r2SCAN+rVV10 gives the reaction Ta-N + H2 → Ta-H + H-N of one molecule with one Ta-N bond in a-Ta3N5 (at one 2.15 Å bond picked as typical, with the attacked Ta bonded to 6 N, and the leaving N to 4 Ta at angles of 77°, 103° and 163° to the bond, in the product) (remark: a learned potential made the glass; the attacked bond doesn't fully break) a Bader atomic charge Q of the attacked tantalum centre of 2.50 e, a Bader charge q(N) of the leaving atom of -1.55 e, a Bader charge of the molecule-derived attacking H of -0.41 e and a Bader charge of the transferred hydrogen of 0.39 e.